- amorphous HfO₂ surface at a coverage of 6.7 OH per nm², C atom (in CH3Cl2Si; bonded to 3 H and Si) of reacted SiMeCl3 (split into CH3Cl2Si (on O) and Cl (on Hf)), coverage 0.84 per nm²: r2SCAN ΔSCF on r2SCAN+rVV10 geometries (remark: not checked against measurements; one small patch, and a learned potential made the glass; other products may be lower) core-level C 1s binding-energy shift (relative to C bonded to 3 H and Si in gaseous SiMeCl3) -1.87 eV, initial-state part of the C 1s shift (relative to C bonded to 3 H and Si in gaseous SiMeCl3) -0.72 eV, final-state (screening) part of the C 1s shift (relative to C bonded to 3 H and Si in gaseous SiMeCl3) -1.15 eV
- α-cristobalite SiO2(101) with 4.9 single silanols per nm², band of the O-H stretch of weakly hydrogen-bonded OH bonded to Si (one mode per cell) at the reacting site before the step Y-O-H* + HfCl4 → Y-O-HfCl3* + HCl (earlier: YCp3 binds at O-H and loses Cp as CpH, then H2O replaces the grafted group's Cp with OH, releasing CpH (twice)), 1.6 nm² cell: rev-vdW-DF2 (remark: one OH had gained or lost an atom beforehand, which the equation doesn't show) mean length of the stretching bonds 0.982 Å
- NTa (space group P-62m), argon hopping between interstitial positions, on the way Ar takes a site of N and pushes that atom out: RPBE on rescaled r2SCAN geometries (remark: not checked against measurements; the small cell strains the interstitial, raising its energy; the small cell strains the saddle, raising its energy; a lower path may have been missed) migration barrier for diffusion in three dimensions (without zero-point energy) 3.27 eV, migration barrier for diffusion in three dimensions (with zero-point energy from r2SCAN) 3.25 eV
- beta-Ga₂O₃, sulfur–lithium complex (S(O)–Li(Ga)), charge +1, spin 1/2, on the Ga site with 4 O at a mean 1.84 Å and the O site with 3 Ga at a mean 1.91 Å, about C1 symmetry, nucleus: O with 3 Ga at 1.84 to 1.97 Å, 2.78 Å from the atom with the most spin: DD-PBE0 on HSE06 geometries (remark: this charge is never the stable one) isotropic ¹⁷O hyperfine coupling a -34.3 MHz, axial ¹⁷O hyperfine coupling b (A∥ = a + 2b) -12.3 MHz, quadrupole coupling eQVzz/h of ¹⁷O 4.23 MHz, net spin on the atom (in its Voronoi cell) 0.076 electrons
- PtAl2 (space group Fm-3m), fluorite-type structure, in uniaxial strain normal to (100), lateral lattice held: r2SCAN (remark: past the first instability in r2SCAN) true tensile stress (at 45% tensile strain) 32.2 GPa, true tensile stress (at 48% tensile strain) 32.2 GPa, true tensile stress (at 51% tensile strain) 32.0 GPa, true tensile stress (at 54% tensile strain) 31.6 GPa, true tensile stress (at 57% tensile strain) 31.1 GPa
- Al2O3 on 4H-SiC(0001), O atom (bonded to 4 Al at 1.81 to 2.13 Å; 2.3 Å from the defect's centre; 5.0 Å into the amorphous Al2O3 from the interface at the Si face (0001) of 4H-SiC) at an O vacancy (charge 0; 5.3 Å into the amorphous Al2O3 from the interface at the C face (000-1) of 4H-SiC) in a stack: PBEsol ΔSCF on HSE06 geometries (remark: atoms' shifts narrowly missed their lab check; one small model of the interface) final-state (screening) part of the O 1s shift (relative to the same atom without the defect) -0.22 eV
- La atom inserted into amorphous HfO₂, charge +3, mean over cells: HSE06 on r2SCAN geometries (remark: not checked against measurements; a learned potential made the glass; a lower path may be missing) barrier to migrate 10 Å from its lowest site 5.95 eV
- chlorine adatom on AlCl-precovered iridium (111) (4.8 × 10¹⁴ AlCl per cm²), 1.03 nm² cell: r2SCAN+rVV10//rev-vdW-DF2 (remark: the same calculation in rev-vdW-DF2 missed its lab check on clean surfaces) adsorption energy (negative if bound) -3.16 eV, change in adsorption energy from the clean surface (positive if weaker) 0.24 eV
- AlCl₃* → AlCl₂* + Cl* on the Al-terminated D0₂₃ ZrAl₃(110) surface: rev-vdW-DF2 (remark: this method missed its lab check) activation barrier from the adsorbed reactant 0.14 eV, energy of the transition state relative to the gas-phase reactant -2.07 eV
- clean (110)-oriented nickel surface, recoil ejection of Ni from the surface, kick along the outward normal to the Ni atom, which has 7 Ni-Ni bonds to the surface and is outermost, 0.68 nm² cell at 0 K: r2SCAN molecular dynamics (remark: not checked against measurements) outward kinetic energy left to the Ni once it has escaped (estimated after a recoil of 5.728 eV) 0.21 eV, outward kinetic energy left to the Ni once it has escaped (estimated after a recoil of 7.5 eV) 2.09 eV
- NZr (space group Fm-3m), in tension along [211], other stresses relaxed: r2SCAN (remark: not checked against measurements) engineering tensile strain at the peak stress 16 %
- bare NiAl(110), ordered monolayer of the thiol C11H25NS (R-SH → RS* + ½ H2, R = 11-aminoundecyl), 3.46 molecules per nm², 2 per cell: rev-vdW-DF2 (remark: this kind of calculation missed its lab check) monolayer thickness (from the uncoated surface's top atom to the molecules', not counting H) 10.8 Å